First-principles data

r2SCAN run on titanium nitride (TiN) (#225), Ar_i center, another low site, Ar takes a site of N and pushes that atom out, Ar next to 4 N and 6 Ti, host N displaced off the lattice sites, 0.55 Å from the nearest ideal N site finished: shortest Ar-N interatomic distance = 2.21 Å, shortest Ar-Ti interatomic distance = 2.23 Å